Computed values

Within r2SCAN, Cr3ReO7F [Amm2] is found to have a ΔHf of -2.26 eV/atom. Within r²SCAN+rVV10, tetragonal CsCu3O4 [P4/mmm, No. 123] is found to have a ΔHf of -0.92 eV/atom. Within r²SCAN+U, rhombohedral Co2O5Rb2 [R32, No. 155] is found to have a ΔHf of -1.21 eV/atom. Li3FeF6 [P21/c] was studied in r²SCAN+U, where its ΔHf equals -2.95 eV/atom. orthorhombic GaISe [Pca21, No. 29] was studied in r²SCAN+D4, where its ΔHf equals -0.65 eV/atom. orthorhombic As4Ba2Mn3 [Imm2, No. 44] was studied in r2SCAN, where its ΔHf equals -0.98 eV/atom. Within r2SCAN, tetragonal Si2Ti2Zr [I4/mmm, No. 139] is found to have a ΔHf of -0.70 eV/atom. Within r2SCAN, monoclinic Lu4O9Pr2 [Cm, No. 8] is found to have a ΔHf of -3.71 eV/atom. Cs5PtSeI [R3m] (no spin) was studied in r2SCAN, where its ΔHf equals -0.92 eV/atom. Within PBE, orthorhombic InK2LiSb2 [Ibam, No. 72] is found to have a ΔHf of -0.51 eV/atom. Within r²SCAN+rVV10, Pb2InBr3Cl2 [I4cm] is found to have a ΔHf of -1.11 eV/atom. SrN2 [I4/mmm] was studied in r2SCAN, where its ΔHf equals -0.65 eV/atom. tetragonal CrTaO4 (chromium tantalate) [I41md, No. 109] was studied in PBE+U, where its ΔHf equals -2.86 eV/atom. Within PBEsol, tetragonal CoNi5Sn4Ti4 [I-42m, No. 121] is found to have a ΔHf of -0.47 eV/atom. TiAs2Se2S3 [C2] was studied in vdW-DF-cx, where its ΔHf equals -0.52 eV/atom. orthorhombic CrMnO7Y2 [Imma, No. 74] was studied in HSE06, where its ΔHf equals -2.72 eV/atom. CoFeAlO4 [Imma] was studied in PBE+U, where its ΔHf equals -2.07 eV/atom. tetragonal HfO4Th [I41/a, No. 88] was studied in r²SCAN+rVV10, where its ΔHf equals -3.98 eV/atom. orthorhombic AgCr2Fe3S8 [Imm2, No. 44] was studied in r2SCAN, where its ΔHf equals -0.64 eV/atom. Within r2SCAN, orthorhombic As2CoFe [Pmc21, No. 26] is found to have a ΔHf of -0.13 eV/atom. Within r2SCAN, tetragonal Cr2N5W2 [I4/mmm, No. 139] is found to have a ΔHf of -0.57 eV/atom. Within r2SCAN, hexagonal Be3Rh [P63/mmc, No. 194] is found to have a ΔHf of -0.46 eV/atom. EuPt2Al2 [I4/mmm] was studied in r2SCAN, where its ΔHf equals -1.14 eV/atom. Within r²SCAN+rVV10, trigonal LaI2 (lanthanum diiodide) [P-3m1, No. 164] is found to have a ΔHf of -1.58 eV/atom. rhombohedral I2InK [R-3m, No. 166] was studied in r2SCAN, where its ΔHf equals -1.10 eV/atom. Cs2VAsO5 [Pma2] was studied in r2SCAN, where its ΔHf equals -2.12 eV/atom. In the lab, AgInSe2 (I-42d) shows a formation enthalpy of -241.8 kJ/mol, or -0.6265 eV/atom. Within HSEsol, chalcopyrite silver indium selenide is found to have a ΔHf of -0.53 eV/atom. Mn2CoRhP2 [P21/m] was studied in PBE, where its ΔHf equals -0.60 eV/atom. Experiment gives FeSi (P213) a formation enthalpy of -80.3 kJ/mol (298 K). epsilon-iron monosilicide [P213, No. 198] was studied in PBE, where its ΔHf equals -0.51 eV/atom. Within HSE06, Na3SeS2 [P-62m] is found to have a ΔHf of -0.91 eV/atom. rhombohedral Br2CLa2 [R-3m, No. 166] was studied in r2SCAN, where its ΔHf equals -1.40 eV/atom. Within HSE06+D3, TlPt2Se3 [P-3m1] is found to have a ΔHf of -0.49 eV/atom.